Task: estimate the LAK on r²SCAN geometries result for a Ga atom (bonded to 4 O; 3.86 Å from the defect) at an O vacancy (charge 0; the missing O was bonded to 1 In, 1 Ga and 1 Zn; nearest metals In at 1.5 Å, Zn at 1.7 Å, Ga at 2.7 Å, Zn at 2.9 Å and Zn at 3.5 Å) in low-density amorphous InGaZnO4 (4.75 g/cm³) (remark: such values missed their lab check; a learned potential made the glass; includes a lasting rearrangement of the glass).
Answer: quadrupole coupling C_Q of ⁷¹Ga -17.7 MHz